DFT results

Within r2SCAN+rVV10, Cs3AgAuI5 (Cc) (gap: HSE06, wavelength: 1550, thickness: 500) is found to have a calculated Kane energy E$_{P}$ of the lowest direct interband transition of 0.31 eV.
Within DFT (r2SCAN), Zr2In2Pb5C (R-3m) is found to have an E$_{f}$ of -0.3 eV/atom.
Within r2SCAN+rVV10, NbMoO$_{5}$Cl (Cm, monoclinic) is found to have a cell volume per atom of 15 Å³ per atom.
Within r2SCAN+rVV10, LaReN$_{3}$ (Pm$\bar{3}$m, cubic) is found to have a calculated energy band gap of 0.0 eV.